Computed values

Within HSE06, oxygen interstitial in a-InGaZnO4 (at a site where it rests at charge 0 as a peroxide ion, with O bonded to Ga at 1.86 Å, and O bonded to Zn at 2.01 Å, In at 2.15 Å, Fermi level at the conduction band minimum, against ½O2) (remark: a learned potential made the glass; not checked against measurements, and a related check on crystals missed; one site in one model) is found to have an E_f (q = 0) of 0.80 eV and an E_f (q = -2) of -1.07 eV.

the reaction OH* → H* + O* on Cu(111) was studied in harmonic transition-state theory on r2SCAN+rVV10//rev-vdW-DF2 (remark: the same calculation in rev-vdW-DF2 missed its lab check on barriers), where its base-10 logarithm of the forward reaction rate constant in s⁻¹ at 200 °C equals -3.5, its base-10 logarithm of the forward reaction rate constant in s⁻¹ at 300 °C equals -0.6, its base-10 logarithm of the forward reaction rate constant in s⁻¹ at 400 °C equals 1.4 and its log10 of the reverse reaction rate per site in s⁻¹ at unit coverages and 300 °C equals 3.4.

Within RPBE//rev-vdW-DF2, the reaction Ru(CH3)Cp(CO)* → Ru(CH3)(CO)* + (Cp)* on Ru(0001) (remark: DFT didn't follow the whole path) is found to have a barrier height from the adsorbed reactant to the transition state of 0.73 eV.

the reaction of F⁻ with the SiH(SiH3)2–Cl cluster model of halogen-etched Si that breaks the Si–Cl bond in water (3 further explicit waters, etchant at 1 mol/L, associative path) was studied in PBE0-D3(BJ)/SMD//B3LYP-D4 (remark: this method missed its lab check; rough, as its top isn't a saddle), where its Gibbs free energy barrier at 25 °C (largest rise from the reactants or any preceding minimum) equals 38.5 kJ/mol and its log₁₀(k_TST/s⁻¹) per bond (25 °C, [etchant] = 1 M) equals 6.1.

gaseous TeOF (name: fluorooxotellurium) was studied in ωB97M-V without VV10//ωB97X-D3(BJ), where its μ_tot equals 3.70 D.

Within r2SCAN+rVV10//rev-vdW-DF2, the reaction CH2CHCHCO* + O* → CHCHCHCO* + OH* on Rh(111) (remark: the same calculation in rev-vdW-DF2 missed its lab check; the slab's lower magnetic state isn't used) is found to have a ΔE‡ from the separately adsorbed reactants of 1.67 eV.

the S_Si defect in the topmost plane of the Si-terminated (10-12) surface of TaSi2 (S relaxes off the site) was studied in rev-vdW-DF2, where its S z-coordinate relative to the top atoms of the clean slab (positive towards vacuum) equals 0.82 Å, its S displacement from the ideal lattice site equals 1.79 Å, its nearest S–Ta separation equals 2.38 Å, its S Bader charge equals -0.81 e and its Δr_max (host atoms) equals 0.17 Å.

Within HSE06-D3(BJ)//r2SCAN+rVV10, the reaction O-H* + Ru(EtCp)(NC4H4) → O-Ru(EtCp)* + pyrrole (Ru(EtCp)(NC4H4) = (ethylcyclopentadienyl)(pyrrolyl)ruthenium) at a full inhibitor layer of bis(dimethylamino)dimethylsilane (bound by SiMe2(NMe2)2 + H* → SiC4H12N* + C2H7N; 2.1 per nm²), less one molecule per cell, on amorphous SiO2 surface bearing 4.1 OH groups per nm² (1.45 nm² cell) (remark: not checked against measurements; one patch of a glass that a learned potential made; the reference layer relaxed to a lower form; the slab has a lower form) is found to have a reaction energy from the separated reactants to the adsorbed products of 0.05 eV and a reaction energy to the fully separated products, referenced to the separated reactants of 1.07 eV.

Within TASK on r2SCAN geometries, Ge (Fd-3m) with C on 0.463% of the Ge sites (2.0×10²⁰ cm⁻³) (periodic array of neutral dopants, at the undoped r2SCAN lattice, no spin-orbit coupling, conduction band edge taken at L) (remark: not checked against measurements) is found to have a M_rms·V_cell for dopant scattering of electrons (q = 1.11 Å⁻¹, states 0.03 eV from Ec) of 160 eV Å³.

the reaction SiH4* → SiH3* + H* on Mo(110) precovered with 7.1 F per nm² (1.12 nm² cell) was studied in harmonic transition-state theory on r2SCAN+rVV10//rev-vdW-DF2 (remark: the same calculation in rev-vdW-DF2 missed its lab check on clean surfaces' barriers; the layer rearranges into a higher form than its reference, and a lower one may exist), where its log10 of the reactive sticking probability at 300 °C, assuming no blocking by the layer equals 0.0.

Within DLPNO-CCSD(T)/CBS//B3LYP-D4 plus ωB97M-V/SMD solvation, the hydrolytic cleavage of Ge–H by liquid water in the Ge(SiH3)3–H cluster representing SiGe (3 further explicit waters, in pure water, direct path with no adduct) (remark: this method missed its lab check; the change with temperature is unreliable; ωB97M-V's barriers for Ge and SiGe are far above those from measured etch rates) is found to have a base-10 logarithm of the per-bond Eyring rate (s⁻¹) in neat water at 80 °C of -20.3 and a base-10 logarithm of the per-bond Eyring rate (s⁻¹) in neat water at 160 °C of -15.5.

(Zn, Ta)-codoped GaN in the rocksalt structure (16.7% and 8.33% of cation sites, respectively) (stress-free, one quasi-random Ga36Zn8Ta4N48 cell) was studied in PBEsol (remark: the same calculation in r2SCAN+rVV10 missed its lab check), where its energy relative to the wurtzite phase equals 653.4 meV per formula unit.

An O atom (in C5MoO5; bonded to C, and to Co of the surface; one of 2 alike) of reacted Mo(CO)6 (split into C5MoO5 (on Co) and CO (on Co)) on Co(0001) (clean surface) (coverage 1.19 per nm²) was studied in r2SCAN on r2SCAN+rVV10 geometries (remark: other products may be lower), where its O Bader charge (ground state) equals -1.13 e, its Q_Bader of O (final state, incl. core-hole charge) equals -0.76 e, its extra electrons in the adsorbate's Bader volumes with the core hole relative to the ground state (overestimate of charge transfer) equals 0.90 and its max–min spread in initial-state O 1s chemical shifts among like atoms equals 0.12 eV.

Within ωB97M-V//ωB97X-D3(BJ), the gas-phase dissociation ClO2F⁻ (much stretched) → ClOF + O⁻ (remark: not checked against measurements) is found to have a 0 K dissociation energy of 3.85 eV.

Within r2SCAN-D4/SMD//B3LYP-D4, the aqueous cleavage of the Si-O bond of Si(CH(CH3)2)(OH)2-OSiH3 (a cluster model of a low-k film or a silane's monolayer) by HF with H3O⁺ (3 further explicit waters, etchant at 1 mol/L, its parts already together, associative path) (remark: this method missed its lab check) is found to have a Gibbs free energy of the reactant complex relative to the separated reactants at 25 °C of 24.3 kJ/mol, a first transition-state Gibbs energy referenced to infinitely separated reactants (silicon–fluorine bond formation and 2 hydrogen transfers, 25 °C) of 64.6 kJ/mol, a Gibbs free energy of the first intermediate (adduct) relative to the separated reactants at 25 °C of 29.2 kJ/mol, a G_rel of the 2nd TS (H transfer, 25 °C, reference: reactants at infinite separation) of 51.4 kJ/mol, a second-intermediate free energy referenced to the free reactants (adduct, 25 °C) of 52.4 kJ/mol and a ΔG(separated reactants → H-transfer TS3) at 25 °C of 52.7 kJ/mol.

an isolated neutral Nb–In atom pair (lowest electronic state found, head-on collision, by centre-of-mass energy) was studied in scalar-relativistic ωB97M-V (remark: not checked against measurements), where its classical turning point at 1000 eV equals 0.698 Å and its classical turning point at 3000 eV equals 0.4943 Å.

Al(NMe2)3 adsorbed on bare W(110) (coverage 0.88 per nm², intact) was studied in rev-vdW-DF2, where its shortest bond length between an Al atom of the adsorbate and an W atom of the surface equals 2.67 Å.

An In atom (neighbours O at 2.10, 2.11, 2.21, 2.23, 2.36 and 2.46 Å; nearest metal Ga at 3.15 Å; 4.54 Å from the defect) at an O vacancy (charge +1; the missing O was bonded to 1 In and 2 Ga; nearest metals Ga at 1.7 Å, In at 2.1 Å, Ga at 2.5 Å, In at 3.1 Å and Ga at 3.6 Å) in a-InGaO (In:Ga = 1:2) was studied in HSE06 on r2SCAN geometries (remark: a learned potential made the glass; this form is never the stable one in HSE06), where its s contribution to the local spin moment in the PAW sphere equals 0.001 electrons, its l = 1 projected spin population in the atom's PAW augmentation sphere equals 0.000 electrons and its d-orbital spin population in the atom's PAW sphere equals 0.000 electrons.

Within r²SCAN, an O atom (bonded to 3 In; 3.48 Å from the defect) at an O vacancy (charge 0; the missing O was bonded to 2 In and 1 Ga; nearest metals Ga at 1.6 Å, In at 2.2 Å, In at 2.6 Å, Ga at 3.0 Å and In at 3.6 Å) in amorphous In-Ga oxide (In:Ga = 3:1) (remark: such values missed their lab check; a learned potential made the glass) is found to have a ¹⁷O quadrupolar coupling constant C_Q of 5.45 MHz and an EFG asymmetry parameter η of 0.56.

Within B2GP-PLYP-D3(BJ)//ωB97X-D3(BJ), the dissociative (e,2e) reaction of gas-phase OCH3 leading to neutral CH3 and the O⁺ ion (parent molecule: methoxy radical) (remark: not checked against measurements) is found to have a thermochemical threshold at 0 K of 17.38 eV.

Within RPBE//rev-vdW-DF2, the (001) face of Pt2Si in I4/mmm (outer planes as cut: Si/Pt2/Si/Pt2 at depths of 0.0/1.5/3.0/4.5 Å, axes: 4.0 × 4.0 × 6.0 Å) (remark: not checked against measurements) is found to have a work function of 4.80 eV. In the lab, Pt2Si (I4/mmm) shows a work function of 5.6 eV (approximate mid-value of reported values).

Within harmonic transition-state theory on r2SCAN+rVV10//rev-vdW-DF2, the AlH(CH3)2F* → AlH(CH3)F* + CH3* step on the Al-terminated (110) facet of γ-TiAl (remark: the same calculation in rev-vdW-DF2 missed its lab check on barriers; the slab's lower magnetic state isn't used; further bonds break past the saddle) is found to have a base-10 logarithm of the forward reaction rate constant in s⁻¹ at 200 °C of 10.4, a base-10 logarithm of the forward reaction rate constant in s⁻¹ at 300 °C of 10.5, a base-10 logarithm of the forward reaction rate constant in s⁻¹ at 400 °C of 10.6 and a log10 of the reverse reaction rate per site in s⁻¹ at unit coverages and 300 °C of 9.5.

Within r2SCAN+rVV10//rev-vdW-DF2, the reaction Ti(N(CH3)2)4* + H* → Ti(N(CH3)2)3* + HN(CH3)2* on Al-terminated Al3Ti(110) (remark: the same calculation in rev-vdW-DF2 missed its lab check; may include the slab's own magnetism; only an estimate, as no saddle converged) is found to have a ΔE‡ from the separately adsorbed reactants of 0.98 eV.

Within HISS, Sb incorporated on the Al sublattice (SbAl) in corundum (Al2O3) (net spin 1 μB at charge -3 and 0 μB at charge -4, in a metastable form at charge -3) (remark: one charge is never the lowest (negative U); an unsure charge correction; this method missed its lab check) is found to have a transition level ε(3-/4-) measured from the VBM of 7.88 eV and a transition level ε(3-/4-) measured down from the CBM of 1.57 eV.

Within rev-vdW-DF2, the reaction HF* → F* + H* on Al-terminated θ-CuAl2(001) precovered with 10.9 F per nm² (1.46 nm² cell) (remark: this method missed its lab check on clean surfaces' barriers; the surface itself rearranges; the layer rearranges into a lower form than its reference; the layer has a lower arrangement that the search missed; the barrier may be too high, as the path starts above the reactants' lowest state; counts from the reactant's rearranged layer; the top may be too high, as its layer is in a higher form than the reactant's; the search may have missed a lower arrangement of the layer; may include a further rebuilding of the surface; the saddle is mainly another motion than the bond's breaking) is found to have a barrier height from the adsorbed reactant to the transition state of 0.93 eV.

Within PBEsol, wurtzite AlN with In on 8.33% of the cation sites ((0001) film at +2% biaxial strain, one quasi-random Al44In4N48 cell, single domain) (remark: not checked against measurements) is found to have an elastic constant C11 of 326 GPa, an elastic constant C12 of 107 GPa, an elastic constant C13 of 103 GPa, an elastic constant C33 of 291 GPa and an elastic constant C44 of 109 GPa.

the gas-phase reaction TeH(NHtBu) → TeH + NHtBu was studied in r2SCAN-D4//PBE0-D3(BJ) (remark: not checked against measurements; spin-orbit coupling is treated only roughly), where its bond dissociation enthalpy, ΔH_298 equals 174.7 kJ/mol.

*SiHI2 → *SiI2 + *H on t-WSi2(112) (tetragonal phase, Si-terminated) was studied in harmonic transition-state theory on rev-vdW-DF2 (remark: this method missed its lab check on barriers; a pose with a barely broken bond is lower; no saddle, as the path falls straight to the products), where its log10 of the reverse reaction rate per site in s⁻¹ at unit coverages and 300 °C equals 6.3.

Within r2SCAN+rVV10, Pca2₁ Hf0.5Zr0.5O2 with 3.12% Ca on cation sites, compensated by vacancies on 1.56% of O sites ((001) film at -2% biaxial strain, one quasi-random Zr16Hf15CaO63 cell, single domain, axis 1 the long one and 3 along the polarization as counted from fluorite) (remark: not checked against measurements) is found to have an elastic constant C44 of 91 GPa, an elastic constant C55 of 95 GPa and an elastic constant C66 of 137 GPa.

Within HSE06 on r2SCAN+rVV10 geometries, Hf0.5Zr0.5O2 (Pca2₁) doped with Ce at 6.25% of the cation sublattice ((001) film at -1% biaxial strain, one quasi-random Hf15Zr15Ce2O64 cell, uniform polarization reversal with the polar and spacer layers swapping roles) (remark: not checked against measurements) is found to have a polarization reversal barrier of 48.8 meV per formula unit.

Within HSE06 ΔSCF on r2SCAN geometries, a pair made of an O monovacancy and C incorporated on the O sublattice (VO–CO) in beta-Ga2O3 in C2/m (charge -2, on the O site with 3 Ga at 1.84 to 1.94 Å and the O site with 4 Ga at 1.87 to 2.07 Å, atom: C with 4 Ga at 1.87 to 1.96 Å, part of the defect) (remark: such values missed their lab check) is found to have a C 1s core-level shift with respect to the carbon interstitial in the +4 charge state of -12.19 eV.

Within r2SCAN+rVV10//rev-vdW-DF2, the reaction cyclo[CCCHCHCH]* → CCHCHCHC* on Al/Rh-terminated RhAl(110) (remark: the same calculation in rev-vdW-DF2 missed its lab check) is found to have a barrier height from the adsorbed reactant to the transition state of 0.95 eV.